compound; symmetry; functional; result
C14H12ClNO2; P-1; r²SCAN+SOC; "spin-splitting energy ΔE (VB) 0.00 meV; coefficient α of the SOC-induced valence-band spin splitting 0.00 eV Å; spin-splitting energy ΔE (CB) 0.00 meV; CB spin-splitting coefficient α 0.00 eV Å"
CsGeBr2F; Cm; r²SCAN+SOC; "spin-splitting energy ΔE (VB) 6 meV; coefficient α of the SOC-induced valence-band spin splitting 0.29 eV Å; spin-splitting energy ΔE (CB) 16 meV; CB spin-splitting coefficient α 0.49 eV Å"
ZrIn2F6; C2/m; r²SCAN+SOC; "spin-splitting energy ΔE (VB) 0.00 meV; coefficient α of the SOC-induced valence-band spin splitting 0.00 eV Å; spin-splitting energy ΔE (CB) 0.00 meV; CB spin-splitting coefficient α 0.00 eV Å"
PbBaCs2F6; Fm-3m; r²SCAN+SOC; "spin-splitting energy ΔE (VB) 0.00 meV; coefficient α of the SOC-induced valence-band spin splitting 0.00 eV Å; spin-splitting energy ΔE (CB) 0.00 meV; CB spin-splitting coefficient α 0.00 eV Å"
AcSbBr6; C2/m; r²SCAN+SOC; "spin-splitting energy ΔE (VB) 0.00 meV; coefficient α of the SOC-induced valence-band spin splitting 0.00 eV Å; spin-splitting energy ΔE (CB) 0.00 meV; CB spin-splitting coefficient α 0.00 eV Å"
SrHf(PO4)2; C2/c; r²SCAN+SOC; "spin-splitting energy ΔE (VB) 0.00 meV; coefficient α of the SOC-induced valence-band spin splitting 0.00 eV Å; spin-splitting energy ΔE (CB) 0.00 meV; CB spin-splitting coefficient α 0.00 eV Å"
Hf2CaTeO8; Cmmm; r²SCAN+SOC; "spin-splitting energy ΔE (VB) 0.00 meV; coefficient α of the SOC-induced valence-band spin splitting 0.00 eV Å; spin-splitting energy ΔE (CB) 0.00 meV; CB spin-splitting coefficient α 0.00 eV Å"
KB21H18; C2; r²SCAN+SOC; "spin-splitting energy ΔE (VB) 0.00 meV; spin-splitting energy ΔE (CB) 0.00 meV"
C10H9Cl2N3Zn; P-1; r²SCAN+SOC; "spin-splitting energy ΔE (VB) 0.00 meV; coefficient α of the SOC-induced valence-band spin splitting 0.00 eV Å; spin-splitting energy ΔE (CB) 0.00 meV; CB spin-splitting coefficient α 0.00 eV Å"
TaGaCdO5; C2/c; r²SCAN+SOC; "spin-splitting energy ΔE (VB) 0.00 meV; coefficient α of the SOC-induced valence-band spin splitting 0.00 eV Å; spin-splitting energy ΔE (CB) 0.00 meV; CB spin-splitting coefficient α 0.00 eV Å"
SrPb4Se5; Immm; r²SCAN+SOC; "spin-splitting energy ΔE (VB) 0.00 meV; coefficient α of the SOC-induced valence-band spin splitting 0.00 eV Å; spin-splitting energy ΔE (CB) 0.00 meV; CB spin-splitting coefficient α 0.00 eV Å"
Sn2SBrCl; P2/c; r²SCAN+SOC; "spin-splitting energy ΔE (VB) 0.00 meV; coefficient α of the SOC-induced valence-band spin splitting 0.00 eV Å; spin-splitting energy ΔE (CB) 0.00 meV; CB spin-splitting coefficient α 0.00 eV Å"
MoGa2O6; P42/mnm; r²SCAN+SOC; "spin-splitting energy ΔE (VB) 0.00 meV; coefficient α of the SOC-induced valence-band spin splitting 0.00 eV Å; spin-splitting energy ΔE (CB) 0.00 meV; CB spin-splitting coefficient α 0.00 eV Å"
C22H24N2O18; P-1; r²SCAN+SOC; "spin-splitting energy ΔE (VB) 0.00 meV; coefficient α of the SOC-induced valence-band spin splitting 0.00 eV Å; spin-splitting energy ΔE (CB) 0.00 meV; CB spin-splitting coefficient α 0.00 eV Å"
ThRaN2; P63/mmc; r²SCAN+SOC; "spin-splitting energy ΔE (VB) 0.00 meV; coefficient α of the SOC-induced valence-band spin splitting 0.00 eV Å; spin-splitting energy ΔE (CB) 0.00 meV; CB spin-splitting coefficient α 0.00 eV Å"
NbLa3O7; Pnma; r²SCAN+SOC; "spin-splitting energy ΔE (VB) 0.00 meV; coefficient α of the SOC-induced valence-band spin splitting 0.00 eV Å; spin-splitting energy ΔE (CB) 0.00 meV; CB spin-splitting coefficient α 0.00 eV Å"